When N1 Sc3 Sn1 (Pm3̄m) is calculated with DFT-r2SCAN, the mass density is 5.06 g/cm3, the decomposition energy (negative if stable) is -10 meV atom⁻¹, the E_coh per atom is 5.30 eV atom⁻¹ and the density of states at the Fermi level is 0.57 per eV per atom.
When Ge1 Lu1 Pd2 (Pnma) is calculated with DFT-r2SCAN, the mass density is 10.86 g/cm3, the decomposition energy (negative if stable) is -7 meV atom⁻¹, the E_coh per atom is 5.01 eV atom⁻¹ and the density of states at the Fermi level is 0.28 per eV per atom.
We ran r2SCAN+rVV10 on Bi1 Mg1 Se4 Y1 (P2/m) and found that its mass density is 5.80 g/cm3, its decomposition energy (negative if stable) is 55 meV atom⁻¹ and its E_coh per atom is 4.09 eV atom⁻¹.
We ran DFT-r2SCAN on As1 Mg1 P1 Si1 (I2₁2₁2₁) and found that its mass density is 2.98 g/cm3 and its decomposition energy (negative if stable) is 5 meV atom⁻¹.
When Cu2O(SO4) (C2/m) is calculated with DFT-r2SCAN, the mass density is 4.17 g/cm3, the decomposition energy (negative if stable) is 17 meV atom⁻¹ and the E_coh per atom is 4.21 eV atom⁻¹. Measurements on Cu2O(SO4) (C2/m) find a density of 4.171 g/cm³ (dolerophanite, 298 K, X-ray density, X-ray diffraction).
When Bi8 Ge7 Tc1 Te20 (P1) is calculated with r2SCAN+rVV10, the mass density is 7.18 g/cm3, the decomposition energy (negative if stable) is 93 meV atom⁻¹ and the E_coh per atom is 3.05 eV atom⁻¹.
We ran vdW-DF3-opt2 on CaSn2P2 (R-3m) and found that its mass density is 4.61 g/cm3, its decomposition energy (negative if stable) is -53 meV atom⁻¹ and its density of states at the Fermi level is 0.08 per eV per atom.
We ran B3LYP on Ba7 Ni1 O32 W8 (P1) and found that its mass density is 5.98 g/cm3 and its decomposition energy (negative if stable) is 28 meV atom⁻¹.
When Cs2 O3 Sn1 (Cmcm) is calculated with DFT-r2SCAN, the mass density is 5.60 g/cm3, the decomposition energy (negative if stable) is -51 meV atom⁻¹ and the E_coh per atom is 3.94 eV atom⁻¹.
We ran DFT-r2SCAN on Hf2 N1 Zr1 (Cmmm) and found that its mass density is 10.87 g/cm3, its decomposition energy (negative if stable) is 6 meV atom⁻¹, its E_coh per atom is 6.84 eV atom⁻¹ and its density of states at the Fermi level is 0.40 per eV per atom.
We ran r2SCAN+rVV10 on 1T-CrSe₂ (no spin) and found that its mass density is 6.11 g/cm3, its E_coh per atom is 3.35 eV atom⁻¹ and its density of states at the Fermi level is 0.56 per eV per atom.
When As1 C1 Hf2 (P6₃/mmc) is calculated with DFT-PBEsol, the mass density is 11.93 g/cm3, the decomposition energy (negative if stable) is 11 meV atom⁻¹ and the density of states at the Fermi level is 0.62 per eV per atom.
We ran r2SCAN+rVV10 on orthorhombic ZnSnN2 (Pna21) and found that its mass density is 6.58 g/cm3, its decomposition energy (negative if stable) is -104 meV atom⁻¹ and its E_coh per atom is 3.81 eV atom⁻¹.
We ran DFT-r2SCAN on TaPd9Sn2 (P4/mmm) and found that its mass density is 12.09 g/cm3, its decomposition energy (negative if stable) is 3 meV atom⁻¹, its E_coh per atom is 4.78 eV atom⁻¹ and its density of states at the Fermi level is 0.26 per eV per atom.
We ran r2SCAN+U+rVV10 on Ni7VO16 (P-3m1) and found that its mass density is 5.07 g/cm3, its decomposition energy (negative if stable) is 225 meV atom⁻¹ and its density of states at the Fermi level is 0.10 per eV per atom.
We ran r2SCAN+U on Li4FeNbW2O12 (P1) and found that its mass density is 5.97 g/cm3 and its decomposition energy (negative if stable) is 26 meV atom⁻¹.
When LaHf2N3 (P-3m1) is calculated with DFT-r2SCAN, the mass density is 11.10 g/cm3, the decomposition energy (negative if stable) is -22 meV atom⁻¹, the E_coh per atom is 7.02 eV atom⁻¹ and the density of states at the Fermi level is 0.23 per eV per atom.
When WC-type MoN is calculated with DFT-r2SCAN, the mass density is 9.06 g/cm3, the decomposition energy (negative if stable) is 140 meV atom⁻¹, the E_coh per atom is 5.62 eV atom⁻¹ and the density of states at the Fermi level is 0.53 per eV per atom. In experiments on MoN (hexagonal), the density is 9.18 g/cm³ (theoretical (full) density).
When Hf15ReO32 (P1) is calculated with DFT-r2SCAN, the mass density is 10.18 g/cm3, the decomposition energy (negative if stable) is 42 meV atom⁻¹ and the E_coh per atom is 7.66 eV atom⁻¹.
When Ca1 O6 Sr1 Ti2 (Pmc2₁) is calculated with DFT-r2SCAN, the mass density is 4.57 g/cm3, the decomposition energy (negative if stable) is 13 meV atom⁻¹ and the E_coh per atom is 6.47 eV atom⁻¹.
We ran DFT-r2SCAN on Dy2S3 (Pnma) and found that its mass density is 6.52 g/cm3 and its decomposition energy (negative if stable) is 13 meV atom⁻¹. When Dy2S3 (Pnma) is measured, the density is 6.5 g/cm³ (type A).
When Fe1 O24 P6 Sb1 Ti2 Zn2 (P1) is calculated with r2SCAN+U, the mass density is 3.64 g/cm3 and the decomposition energy (negative if stable) is 73 meV atom⁻¹.
When Co3 Ga1 Zr2 (P6₃/mmc) is calculated with DFT-r2SCAN, the mass density is 8.08 g/cm3, the decomposition energy (negative if stable) is 44 meV atom⁻¹, the E_coh per atom is 5.08 eV atom⁻¹ and the density of states at the Fermi level is 0.49 per eV per atom.
We ran DFT-r2SCAN on Ge1 S1 Se1 (P2₁/c) and found that its mass density is 3.69 g/cm3, its decomposition energy (negative if stable) is 8 meV atom⁻¹ and its E_coh per atom is 3.46 eV atom⁻¹. As measured, Ge1 S1 Se1 (β) has a density of 3.6 g/cm³ (after shock compression).
We ran DFT-r2SCAN on Bi1 Cd1 Ni1 (F4̄3m) and found that its mass density is 10.06 g/cm3, its decomposition energy (negative if stable) is 44 meV atom⁻¹, its E_coh per atom is 2.66 eV atom⁻¹ and its density of states at the Fermi level is 0.38 per eV per atom.
We ran DFT-r2SCAN on Cu3 O12 Ru4 (Im3̄) and found that its mass density is 6.61 g/cm3, its decomposition energy (negative if stable) is -6 meV atom⁻¹, its E_coh per atom is 4.75 eV atom⁻¹ and its density of states at the Fermi level is 0.25 per eV per atom.
We ran r2SCAN+U on Au1 Mn6 O24 P7 (P2₁/m) and found that its mass density is 4.15 g/cm3 and its decomposition energy (negative if stable) is 43 meV atom⁻¹.
We ran r2SCAN+rVV10 on Mn2 O6 Te1 (P4₂/mnm) and found that its mass density is 5.75 g/cm3, its decomposition energy (negative if stable) is 41 meV atom⁻¹ and its E_coh per atom is 4.67 eV atom⁻¹. In experiments on it, the density is 5.72 g/cm³ (trirutile, powder, X-ray density).
When N5 Sr2 W2 (C2/m) is calculated with DFT-r2SCAN, the mass density is 7.27 g/cm3, the decomposition energy (negative if stable) is 49 meV atom⁻¹, the E_coh per atom is 5.75 eV atom⁻¹ and the density of states at the Fermi level is 0.13 per eV per atom.
We ran r2SCAN+rVV10 on LaPdIn5 (P4/mmm) and found that its mass density is 8.00 g/cm3, its decomposition energy (negative if stable) is -3 meV atom⁻¹, its E_coh per atom is 3.70 eV atom⁻¹ and its density of states at the Fermi level is 0.41 per eV per atom.
When monoclinic TbO(OH) is calculated with rev-vdW-DF2, the mass density is 7.10 g/cm3 and the decomposition energy (negative if stable) is 10 meV atom⁻¹. Experiment gives it a density of 6980 kg/m³ (monoclinic).
When Cu2 Ga2 S3 Se1 (C2) is calculated with DFT-r2SCAN, the mass density is 4.74 g/cm3, the decomposition energy (negative if stable) is 5 meV atom⁻¹ and the E_coh per atom is 3.77 eV atom⁻¹.